First-principles data

[PBEsol + transition-state theory with r2SCAN vibrations] Ru2Al3 [I4/mmm], 0.2 at.% excess Ru (remark: the same calculation in r2SCAN missed its lab check on diffusion in compounds; uses lower magnetic states in which it wasn't relaxed; a lower path may exist): in-plane (basal) diffusion activation energy Q of Ru at 300 °C (net atomic transport, not tracer) = 1.92 eV, base-10 logarithm of the in-plane (basal) diffusion coefficient of Ru for net transport rather than tracer motion, in cm²/s, at 100 °C = -30.2, base-10 logarithm of the in-plane (basal) diffusion coefficient of Ru for net transport rather than tracer motion, in cm²/s, at 300 °C = -21.2, base-10 logarithm of the in-plane (basal) diffusion coefficient of Ru for net transport rather than tracer motion, in cm²/s, at 400 °C = -18.7
[PBEsol + transition-state theory with r2SCAN vibrations] cubic RuAl (ruthenium monoaluminide) [Pm3̄m, No. 221], Al-rich by 0.2 at.% (remark: the same calculation in r2SCAN missed its lab check on diffusion in compounds; uses lower magnetic states in which it wasn't relaxed; a lower path may exist): activation energy for net-transport (not tracer) diffusion of Ru at 300 °C = 3.23 eV, lg D of Ru at 100 °C, mass-transport diffusivity rather than tracer diffusivity, D in cm² s⁻¹ = -46.7, lg D of Ru at 300 °C, mass-transport diffusivity rather than tracer diffusivity, D in cm² s⁻¹ = -31.5, lg D of Ru at 400 °C, mass-transport diffusivity rather than tracer diffusivity, D in cm² s⁻¹ = -27.3